Computed values

AlTi4N3(10-12) surface [P63/mmc, no. 194] | PBEsol | workfunction: 3.4 eV